Simulation summary

Q: What does LAK on r²SCAN geometries give for an O atom (bonded to 3 Ga; 2.49 Å from the defect) at an O vacancy holding two H (charge +2; as one H on metal and a hydroxyl; the missing O was bonded to 1 In and 2 Ga; nearest metals Ga at 1.6 Å, Ga at 2.0 Å, In at 2.6 Å, Ga at 3.2 Å and Ga at 3.3 Å) in amorphous InGaZnO_x (In/Ga/Zn molar ratio 1/4/1) (remark: such values missed their lab check; a learned potential made the glass)?
A: The ¹⁷O quadrupole coupling constant (C_Q) is 5.58 MHz.

Task: estimate the LAK on r²SCAN geometries result for an O atom (bonded to 2 In and 1 Zn at 2.01 to 2.06 Å) in non-crystalline InGaZnO4 (defect-free, melt-quenched sample 7) (remark: such values missed their lab check; a learned potential made the glass).
Answer: ¹⁷O quadrupole coupling constant (C_Q) 2.93 MHz

Task: estimate the HSE06 on r²SCAN geometries result for an O atom (bonded to 2 Ga and 1 Zn at 1.80 to 1.93 Å) in gallium zinc oxide (amorphous, 1 Ga per 1 Zn) (defect-free, melt-quenched sample 1) (remark: such values missed their lab check; a learned potential made the glass).
Answer: ¹⁷O quadrupole coupling constant (C_Q) 5.58 MHz

Q: What does HSE06 on r²SCAN geometries give for an O atom (bonded to 2 In, 1 Ga and 1 Zn; 3.86 Å from the defect) at interstitial H (charge -1; as H on metal; nearest metals In at 1.7 Å, In at 2.0 Å, Ga at 2.6 Å, Ga at 2.7 Å and Ga at 3.5 Å) in amorphous InGaZnO_x (In/Ga/Zn molar ratio 3/2/1) (remark: such values missed their lab check; a learned potential made the glass; usually not the lowest form at this charge)?
A: The ¹⁷O quadrupole coupling constant (C_Q) is -2.24 MHz.

Task: estimate the HSE06 on r²SCAN geometries result for an O atom (of a hydroxyl; neighbours In at 2.14 Å (which has 6 O), In at 2.18 Å (6 O), In at 2.22 Å (6 O); H at 1.020 Å; 1.02 Å from the defect) at interstitial H (charge -1; as a hydroxyl; nearest metals Zn at 2.4 Å, Zn at 2.6 Å, Ga at 2.7 Å, In at 2.8 Å and In at 2.8 Å) in amorphous InGaZnO_x (In/Ga/Zn molar ratio 4/2/3) (remark: such values missed their lab check; a learned potential made the glass; metals trap two of the electrons, and in HSE06 such forms are almost never as stable as charge +1).
Answer: ¹⁷O quadrupole coupling constant (C_Q) -3.57 MHz and electric field gradient asymmetry parameter 0.37

Task: estimate the HSE06 on r²SCAN geometries result for an O atom (bonded to 3 In; 3.76 Å from the defect) at an O vacancy holding one H (charge -1; as H on metal; the missing O was bonded to 3 In and 1 Zn; nearest metals Ga at 1.7 Å, In at 1.7 Å, In at 2.5 Å, In at 2.9 Å and Zn at 3.2 Å) in amorphous InGaZnO_x (In/Ga/Zn molar ratio 4/1/1) (remark: such values missed their lab check; a learned potential made the glass; metals trap two of the electrons, and in HSE06 such forms are almost never as stable as charge +1).
Answer: ¹⁷O quadrupole coupling constant (C_Q) 6.15 MHz

Q: What does DFT (r2SCAN) give for an O atom (bonded to 1 In, 1 Ga and 1 Zn; 2.66 Å from the defect) at interstitial H (charge +1; as a hydroxyl; nearest metals Ga at 2.3 Å, In at 2.4 Å, Ga at 2.5 Å, Ga at 2.8 Å and In at 3.0 Å) in amorphous InGaZnO_x (In/Ga/Zn molar ratio 2/1/1) (remark: such values missed their lab check; a learned potential made the glass)?
A: The ¹⁷O quadrupole coupling constant (C_Q) is -4.56 MHz and the electric field gradient asymmetry parameter is 0.73.

Q: What does DFT (r2SCAN) give for an O atom (bonded to 3 In; 2.57 Å from the defect) at an O vacancy holding two H (charge 0; as two H on metals; the missing O was bonded to 4 In; nearest metals In at 2.0 Å, In at 2.2 Å, In at 2.3 Å, In at 2.6 Å and In at 3.7 Å) in non-crystalline In2O3 (remark: such values missed their lab check; a learned potential made the glass)?
A: The ¹⁷O quadrupole coupling constant (C_Q) is 4.43 MHz and the electric field gradient asymmetry parameter is 0.61.

Q: What does DFT (r2SCAN) give for an O atom (bonded to 3 In and 1 Ga at 2.14 to 2.28 Å) in amorphous In-Ga-Zn oxide (In:Ga:Zn = 2:1:2) (defect-free, quenched sample 4) (remark: such values missed their lab check; a learned potential made the glass)?
A: The ¹⁷O quadrupole coupling constant (C_Q) is 3.03 MHz and the electric field gradient asymmetry parameter is 0.32.

Q: What does DFT (r2SCAN) give for an O atom (bonded to 2 In and 2 Zn; 3.70 Å from the defect) at interstitial H (charge +1; as a hydroxyl; nearest metals Zn at 2.4 Å, In at 2.5 Å, Zn at 2.6 Å, In at 2.7 Å and Zn at 2.7 Å) in amorphous In-Zn oxide (In:Zn = 1:1) (remark: such values missed their lab check; a learned potential made the glass; includes a lasting rearrangement of the glass)?
A: The ¹⁷O quadrupole coupling constant (C_Q) is -1.60 MHz and the electric field gradient asymmetry parameter is 0.41.

Task: estimate the LAK on r²SCAN geometries result for an O atom (bonded to 2 Ga and 2 Zn at 1.87 to 2.18 Å) in amorphous Ga-Zn oxide (Ga:Zn = 1:2) (defect-free, quenched sample 2) (remark: such values missed their lab check; a learned potential made the glass).
Answer: ¹⁷O quadrupole coupling constant (C_Q) 3.22 MHz

Task: estimate the HSE06 on r²SCAN geometries result for an O atom (bonded to 1 In and 3 Zn; 3.35 Å from the defect) at an O vacancy (charge +2; the missing O was bonded to 4 Zn; nearest metals Zn at 1.9 Å, Zn at 2.3 Å, Zn at 2.3 Å, Zn at 2.6 Å and Zn at 3.1 Å) in indium zinc oxide (amorphous, 1 In per 5 Zn) (remark: such values missed their lab check; a learned potential made the glass).
Answer: ¹⁷O quadrupole coupling constant (C_Q) 2.26 MHz

Q: What does LAK on r²SCAN geometries give for an O atom (bonded to 2 In and 1 Zn; 3.06 Å from the defect) at interstitial H (charge -1; as a hydroxyl; nearest metals In at 2.7 Å, In at 2.8 Å, In at 2.9 Å, In at 3.0 Å and Zn at 3.1 Å) in amorphous InGaZnO_x (In/Ga/Zn molar ratio 3/1/1) (remark: such values missed their lab check; a learned potential made the glass; metals trap two of the electrons, and in HSE06 such forms are almost never as stable as charge +1; includes a lasting rearrangement of the glass)?
A: The ¹⁷O quadrupole coupling constant (C_Q) is 4.20 MHz.

Task: estimate the DFT (r2SCAN) result for an O atom (bonded to 3 Ga; 3.66 Å from the defect) at an O vacancy (charge 0; the missing O was bonded to 3 Ga; nearest metals Ga at 1.6 Å, Ga at 1.6 Å, Ga at 3.0 Å, Ga at 3.1 Å and Ga at 3.8 Å) in non-crystalline Ga2O3 (remark: such values missed their lab check; a learned potential made the glass).
Answer: ¹⁷O quadrupole coupling constant (C_Q) 4.00 MHz and electric field gradient asymmetry parameter 0.79

Task: estimate the DFT (r2SCAN) result for an O atom (bonded to 2 In and 2 Zn; 3.64 Å from the defect) at interstitial H (charge -1; as H on metal; nearest metals Ga at 1.6 Å, In at 2.2 Å, Ga at 3.0 Å, Zn at 3.0 Å and Ga at 3.3 Å) in amorphous InGaZnO_x (In/Ga/Zn molar ratio 2/3/1) (remark: such values missed their lab check; a learned potential made the glass; usually not the lowest form at this charge; includes a lasting rearrangement of the glass; the sign means little, as η is near 1).
Answer: ¹⁷O quadrupole coupling constant (C_Q) -1.45 MHz and electric field gradient asymmetry parameter 0.94

Task: estimate the DFT (r2SCAN) result for an O atom (bonded to 4 Zn; 3.56 Å from the defect) at an O vacancy holding two H (charge +2; as one H on metal and a hydroxyl; the missing O was bonded to 1 Ga and 3 Zn; nearest metals Ga at 1.7 Å, Zn at 2.0 Å, Zn at 2.1 Å, Zn at 2.4 Å and Ga at 3.3 Å) in amorphous InGaZnO_x (In/Ga/Zn molar ratio 1/3/6) (remark: such values missed their lab check; a learned potential made the glass; includes a lasting rearrangement of the glass).
Answer: ¹⁷O quadrupole coupling constant (C_Q) 1.82 MHz and electric field gradient asymmetry parameter 0.57

Q: What does r²SCAN with semicore states give for an O atom (bonded to 1 In and 2 Ga at 1.91 to 2.16 Å) in amorphous In-Ga oxide (In:Ga = 2:1) (defect-free, quenched sample 2) (remark: such values missed their lab check; a learned potential made the glass)?
A: The ¹⁷O quadrupole coupling constant (C_Q) is 3.93 MHz.

Task: estimate the DFT (r2SCAN) result for an O atom (bonded to 3 In; 2.76 Å from the defect) at an O vacancy holding one H (charge +1; as H on metal; the missing O was bonded to 3 In; nearest metals In at 2.0 Å, In at 2.1 Å, In at 2.2 Å, In at 3.7 Å and In at 3.7 Å) in amorphous In-Ga oxide (In:Ga = 3:1) (remark: such values missed their lab check; a learned potential made the glass).
Answer: ¹⁷O quadrupole coupling constant (C_Q) 6.18 MHz and electric field gradient asymmetry parameter 0.07

Task: estimate the DFT (r2SCAN) result for an O atom (bonded to 1 In, 1 Ga and 1 Zn; 3.69 Å from the defect) at interstitial H (charge -1; as a hydroxyl; nearest metals Ga at 2.5 Å, Zn at 2.8 Å, In at 2.9 Å, Ga at 3.0 Å and Zn at 3.3 Å) in amorphous InGaZnO_x (In/Ga/Zn molar ratio 1/1/2) (remark: such values missed their lab check; a learned potential made the glass; metals trap two of the electrons, and in HSE06 such forms are almost never as stable as charge +1; includes a lasting rearrangement of the glass; the sign means little, as η is near 1).
Answer: ¹⁷O quadrupole coupling constant (C_Q) -5.30 MHz and electric field gradient asymmetry parameter 0.96

Task: estimate the LAK on r²SCAN geometries result for an O atom (bonded to 3 In and 1 Zn; to 3 In without the defect; 2.26 Å from the defect) at an O vacancy (charge +2; the missing O was bonded to 2 In and 1 Zn; nearest metals In at 2.1 Å, Zn at 2.2 Å, In at 2.6 Å, In at 3.3 Å and In at 3.4 Å) in amorphous InGaZnO_x (In/Ga/Zn molar ratio 10/1/1) (remark: such values missed their lab check; a learned potential made the glass; the sign means little, as η is near 1).
Answer: ¹⁷O quadrupole coupling constant (C_Q) 2.52 MHz

Q: What does DFT (r2SCAN) give for an O atom (bonded to 1 Ga and 2 Zn; 2.90 Å from the defect) at interstitial H (charge -1; as H on metal; nearest metals In at 2.0 Å, In at 2.1 Å, In at 2.3 Å, Zn at 2.8 Å and Ga at 3.4 Å) in amorphous InGaZnO_x (In/Ga/Zn molar ratio 5/1/3) (remark: such values missed their lab check; a learned potential made the glass; usually not the lowest form at this charge)?
A: The ¹⁷O quadrupole coupling constant (C_Q) is 4.77 MHz and the electric field gradient asymmetry parameter is 0.55.

Task: estimate the HSE06 on r²SCAN geometries result for an O atom (bonded to 1 In, 2 Ga and 1 Zn; 3.02 Å from the defect) at interstitial H (charge +1; as a hydroxyl; nearest metals Zn at 2.4 Å, Zn at 2.5 Å, Zn at 2.7 Å, Ga at 3.1 Å and Ga at 3.1 Å) in amorphous InGaZnO_x (In/Ga/Zn molar ratio 1/2/1) (remark: such values missed their lab check; a learned potential made the glass).
Answer: ¹⁷O quadrupole coupling constant (C_Q) -0.60 MHz

Task: estimate the DFT (r2SCAN) result for an O atom (bonded to 2 Ga and 2 Zn at 1.84 to 2.24 Å) in amorphous InGaZnO_x (In/Ga/Zn molar ratio 1/1/4) (defect-free, melt-quenched sample 1) (remark: such values missed their lab check; a learned potential made the glass).
Answer: ¹⁷O quadrupole coupling constant (C_Q) 3.55 MHz and electric field gradient asymmetry parameter 0.48

Q: What does LAK on r²SCAN geometries give for an O atom (bonded to 4 Zn; 3.70 Å from the defect) (the lower in coupling of 2 such) at interstitial H (charge -1; as a hydroxyl; nearest metals Zn at 2.3 Å, Zn at 2.4 Å, Ga at 2.5 Å, Zn at 2.5 Å and Zn at 2.6 Å) in gallium zinc oxide (amorphous, 1 Ga per 5 Zn) (remark: such values missed their lab check; a learned potential made the glass; it may ionize in a larger cell; metals trap two of the electrons, and in HSE06 such forms are almost never as stable as charge +1; includes a lasting rearrangement of the glass)?
A: The ¹⁷O quadrupole coupling constant (C_Q) is -2.19 MHz.